| Compound | Space group | Case | Method | Remark | Surface energy [J/m²] |
|---|---|---|---|---|---|
| Ni3Au2CuSn6 | P-31m | (10-10) surface, 12.2 Å film | HSE06 | doubtful: it includes the strain energy of another functional's geometry | 1.07 |
| RbHg₂InTe₄(010) surface | No. 23 | 4.4 Å film | HSE06 | - | 0.08 |